Calculated properties

Q: What does r2SCAN on HSE06 geometries give for the vacancy-yttrium pair (VO–YHf) in HfZrO4 (Pc) (polar orthorhombic phase, Hf and Zr in alternate (001) planes, charge 0, spin 1/2, on the O site with 2 Hf and 1 Zr at a mean 2.11 Å, about C1 symmetry, nucleus: O with 2 Hf at 2.08 to 2.34 Å and 2 Zr at 2.17 to 2.22 Å, 2.22 Å from the atom with the most spin)?
A: The net spin on the atom (in its Voronoi cell) is 0.070 electrons.